We ran LAK with a full core hole on r2SCAN geometries on an O atom (neighbours Ga at 1.86 Å (which has 4 O), Zn at 1.91 Å (4 O), Zn at 2.10 Å (5 O), Ga at 2.29 Å (5 O); 2.37 Å from the defect) at an O vacancy (charge +2; the missing O was bonded to 2 In, 1 Ga and 1 Zn; nearest metals Ga at 2.2 Å, Zn at 2.4 Å, In at 2.4 Å, In at 3.0 Å and Zn at 3.4 Å) in InGaZnO4 in the amorphous state (broadened by 1 eV, energy scale aligned to the experimental peak of ZnO) (remark: such values missed their lab check; a learned potential made the glass) and found that its onset of the O K-edge absorption (where the cross-section reaches 0.25 Mb) is 531.74 eV, its centroid of the O K-edge absorption (over 528 to 548 eV) is 538.75 eV, its peak energy of the O K-edge absorption (1st of 3 peaks) is 534.7 eV, its peak energy of the O K-edge absorption (2nd of 3 peaks) is 539.6 eV and its peak energy of the O K-edge absorption (3rd of 3 peaks) is 541.7 eV.